Simulation summary

SevenNet-0 (machine-learned potential) predicts that Al2 Nb1 O6 Sr1 (I-42m, tetragonal) has a lowest ω_opt(Γ) (< 0 if imaginary) of -208.8 cm^-1.